First-principles data

AgSnBi [P-43m] by LAK => volume 30.3 Å³ per atom
CoSi2 [Pnnm] by PET-OMat-S (machine-learned potential) => energy relative to the I4/mcm structure 130.7 meV/atom
Ti3Ga5 [Pmmm] by LDA (remark: doubtful: it includes the strain energy of another functional's geometry) => formation energy -0.51 eV per atom
Ba2Cd4InSi3 [P-4m2] by PET-OMat-S (machine-learned potential) (remark: without LO-TO splitting) => highest zone-center phonon frequency 262 cm⁻¹